Calculated properties

bare W(110), reaction [C7H5O2]* + Hf(NMe2)4 → NMe2* + [C7H5O2]Hf(NMe2)3* (Hf(NMe2)4 = tetrakis(dimethylamido)hafnium) at a full inhibitor layer of benzoic acid (bound by PhCOOH → C7H5O2* + ½ H2; 2.0 per nm²), 1.48 nm² cell, gas at 10 Pa | transition-state theory on rev-vdW-DF2//r²SCAN+rVV10 (remark: not checked against measurements; with estimated vibrations) | log10(k/s⁻¹) from the adsorbed state at 250 °C -15.0
a-HfO₂ with a surface OH coverage of 6.7 per nm², reaction O-H* + HfCp(NMe2)3 → O-Hf(C5H5)(NMe2)2* + HNMe2 (HfCp(NMe2)3 = (cyclopentadienyl)tris(dimethylamido)hafnium) at a full inhibitor layer of trimethoxy(phenyl)silane (bound by SiPh(OMe)3 + H* → SiC8H11O2* + CH4O; 2.5 per nm²), less one molecule per cell,, 1.19 nm² surface unit cell, gas-phase pressure of 10 Pa | transition-state theory on HSE06-D3(BJ)//r²SCAN+rVV10 (remark: not checked against measurements; a surface atom is drawn up, over an unknown barrier; an unconfirmed saddle; one patch of a glass that a learned potential made; the reference layer relaxed to a lower form; the top may be a constrained point on the way into the layer; with estimated vibrations) | activation energy for reaction out of the adsorbed state from the Arrhenius equation at 250 °C 1.46 eV | log10(k/s⁻¹) from the adsorbed state at 250 °C -3.4 | decadic logarithm of the reverse reaction rate constant, k in s⁻¹, at 250 °C 8.4 | log10 of the fraction of impinging molecules that react at 250 °C -12.5
OH-terminated a-MoO₃ (4.1 OH/nm²) as a model for molybdenum native oxide, reaction O-H* + MoO2Cl2 → O-MoO2Cl* + HCl at a full inhibitor layer of pyridine (bound by pyridine → C5H4N* + H*; 2.0 per nm²), less one molecule per cell,, in-plane cell area 1.46 nm² | optB88-vdW//r²SCAN+rVV10 (remark: not checked against measurements; one patch of a glass that a learned potential made) | ΔEr for non-interacting reactants going to non-interacting products -0.71 eV
bare Ru(10-10), reaction [C5H14NSi]* + HfCl4 → Cl* + [C5H14NSi]HfCl3* at a full inhibitor layer of (dimethylamino)trimethylsilane (bound by SiMe3(NMe2) → SiC5H14N* + ½ H2; 2.2 per nm²), 0.92 nm² cell | rev-vdW-DF2//r²SCAN+rVV10 (remark: not checked against measurements; from a constrained structure, not a true saddle; its electronic state is in doubt; r2SCAN+rVV10's magnetism here may be an artefact) | apparent barrier (transition state vs. separated reactants) -0.30 eV | activation barrier from the adsorbed state 0.41 eV
a-Al₂O₃ with a surface OH coverage of 7.2 per nm², reaction O-H* + MoF6 → O-MoF5* + HF at a full inhibitor layer of ethanol (bound by EtOH + OH* → C2H5O* + H2O; 5.4 per nm²), 1.11 nm² surface unit cell, gas-phase pressure of 10 Pa | transition-state theory on r²SCAN+rVV10 (remark: not checked against measurements; from a constrained structure, not a true saddle; one patch of a glass that a learned potential made; the slab has a lower form; with estimated vibrations) | log₁₀ of the Arrhenius prefactor for the surface reaction starting from the adsorbed state, in s⁻¹, at 400 °C 13.8
β-Si3N4(0001) with 6.0 OH and 6.0 NH per nm², carrying the product of O-H* + Ru(EtCp)(dmpd) → O-Ru(EtCp)* + Hdmpd, reaction Ru(EtCp)* + H2 → RuH* + EtCpH, in-plane cell area 1.50 nm² | optB88-vdW//r²SCAN+rVV10 (remark: not checked against measurements; a structure isn't fully relaxed; the reference surface relaxed to a lower form; the slab has a lower form) | ΔEr for non-interacting reactants going to non-interacting products 3.63 eV | ΔE_des (gaseous product) 3.46 eV
bare Cu(111), (cyclopentadienyl)tris(dimethylamido)hafnium adsorbed on a full inhibitor layer of thiophene (bound by thiophene → C4H3S* + ½ H2; 4.7 per nm²), 1.48 nm² cell | optB88-vdW//r²SCAN+rVV10 (remark: not checked against measurements) | molecular adsorption energy (negative if bound) -0.83 eV
α-cristobalite SiO₂(101) at a coverage of 4.9 Cl nm⁻², methoxo(methyl)bis(methylcyclopentadienyl)hafnium adsorbed, in-plane cell area 1.63 nm² | transition-state theory on optB88-vdW//r²SCAN+rVV10 (remark: not checked against measurements) | log10 of the rate coefficient for molecular desorption in s⁻¹ at 150 °C 9.2 | log10 of the rate coefficient for molecular desorption in s⁻¹ at 250 °C 10.9 | log10 of the rate coefficient for molecular desorption in s⁻¹ at 350 °C 12.1 | log10 of the rate coefficient for molecular desorption in s⁻¹ at 450 °C 12.9
bare Mo(110), MoF6 adsorbed on a full inhibitor layer of butylphosphonic acid (bound by BuPO3H2 → PC4H10O3* + ½ H2; 5.9 per nm²), less one molecule per cell,, 1.54 nm² cell, gas at 10 Pa | transition-state theory on optB88-vdW//r²SCAN+rVV10 (remark: not checked against measurements; each molecule is taken to wait as the bound ion; the adsorbed precursor is ionized, so this holds only at about one per cell; the reference layer relaxed to a lower form; with estimated vibrations) | lg θeq for molecular adsorption at 400 °C, with no reactions considered 0.0
(2×1)-reconstructed Si₀.₅Ge₀.₅(100) with each dimer atom capped by one H, reaction Si-H* + PH2(tBu) → Si-PH(tBu)* + H2 (PH2(tBu) = (tert-butyl)phosphine), 1.22 nm² surface unit cell, gas-phase pressure of 10 Pa | transition-state theory on optB88-vdW//r²SCAN+rVV10 (remark: r2SCAN+rVV10 missed its lab check on sticking probabilities; one random arrangement of the alloy; with estimated vibrations) | log10 of the net turnover frequency in s⁻¹ at 150 °C, neglecting competing reactions -16.6 | log10 of the net turnover frequency in s⁻¹ at 250 °C, neglecting competing reactions -13.4 | log10 of the net turnover frequency in s⁻¹ at 350 °C, neglecting competing reactions -11.2 | log10 of the net turnover frequency in s⁻¹ at 450 °C, neglecting competing reactions -9.7
bare TiN(100), reaction [C4H9S]* + TiBr4 → Br* + [C4H9S]TiBr3 at a full inhibitor layer of butanethiol (bound by BuSH → C4H9S* + ½ H2; 5.6 per nm²), 1.78 nm² cell | rev-vdW-DF2//r²SCAN+rVV10 (remark: not checked against measurements; other bonds change too; the reference layer relaxed to a lower form) | ΔEr for non-interacting reactants going to non-interacting products 1.61 eV
hexagonal-phase La₂O₃(0001) hydroxylated to 10.0 OH groups/nm², tricarbonyl(trimethylenemethane)ruthenium adsorbed on a full inhibitor layer of aniline (bound by aniline + OH* → C6H6N* + H2O; 3.3 per nm²), less one molecule per cell,, in-plane cell area 1.20 nm² | optB88-vdW//r²SCAN+rVV10 (remark: not checked against measurements; the slab has a lower form; the surface has many forms, and lower ones may exist) | molecular adsorption energy (negative if bound) -0.97 eV